Calculated properties

Within revPBE, an ultrathin sheet of Ga₂TeSe (remark: doubtful) is found to have an electron affinity χ of 3.64 eV.